Calculations on Ga4BPAs4 (Imm2) with DFT-r2SCAN yield a harmonic average of the effective mass of holes over crystal directions of 0.160 m_e. With rev-vdW-DF2, we obtain for ZrSnS2Se2 (P3m1) a harmonic average of the effective mass of holes over crystal directions of 0.313 m_e. With DFT-HSE06, we obtain for La5AgS8 (I-4) (under biaxial strain of -0.8% in the (100) plane) (remark: doubtful) a harmonic average of the effective mass of holes over crystal directions of 1.178 m_e. Calculations on YTaN2O (Fmmm) with DFT-r2SCAN yield a harmonic average of the effective mass of holes over crystal directions of 0.360 m_e. Experimentally, unstrained SnS (orthorhombic, Pnma) has a hole mass of 0.95 m_e (density-of-states). With DFT-r2SCAN, we obtain for beta-tin(II) sulfide (under biaxial strain of -1% in the (010) plane) (remark: doubtful: the gap is so narrow that the bands may be inverted) a harmonic average of the effective mass of holes over crystal directions of 0.125 m_e. With rVV10, we obtain for C6H2Br2N2O (P2_12_12_1) (P = 1 GPa) (remark: doubtful: two programs disagree under rVV10) a harmonic average of the effective mass of holes over crystal directions of 6.848 m_e. With DFT-PBEsol, we obtain for InGaAl3Sb5 (R3m) (under biaxial strain of -3% in the (0001) plane) (remark: doubtful: the gap is so narrow that the bands may be inverted) a harmonic average of the effective mass of holes over crystal directions of 0.129 m_e. Calculations on Ba6As3P (Cm) with DFT (LDA) yield a harmonic average of the effective mass of holes over crystal directions of 0.242 m_e. Calculations on BaCaGeS4 (P2_1/m) (ε_[100] = -2%, uniaxial) with DFT-PBEsol yield a harmonic average of the effective mass of holes over crystal directions of 0.636 m_e, an energy relative to the unstrained structure of 1.711 meV per atom and an axial stress under uniaxial loading (tensile positive) of -1.011 GPa. With optB88-vdW, we obtain for AgAlSnTe4 (I-4) a harmonic average of the effective mass of holes over crystal directions of 0.214 m_e. With DFT-HSE06, we obtain for Li2NiPbO4 (P2/m) (remark: doubtful) a harmonic average of the effective mass of holes over crystal directions of 1.306 m_e. With rVV10, we obtain for C2H4N2O2 (P2_1/c) (P = 6 GPa) (remark: doubtful) a harmonic average of the effective mass of holes over crystal directions of 2.507 m_e. Calculations on La2TiN2S2 (I4/mmm) with SCAN+rVV10 yield a harmonic average of the effective mass of holes over crystal directions of 0.318 m_e. Calculations on CuMn2InTe4 (I-42m) with DFT-r2SCAN yield a harmonic average of the effective mass of holes over crystal directions of 0.741 m_e and a largest on-site spin moment of 4.435 μB. With DFT-PBEsol, we obtain for CaGeTe2 (P4/mmm) (remark: doubtful) a harmonic average of the effective mass of holes over crystal directions of 0.119 m_e. Calculations on Cd3PbS3Se (Amm2) with DFT (LDA) yield a harmonic average of the effective mass of holes over crystal directions of 0.864 m_e.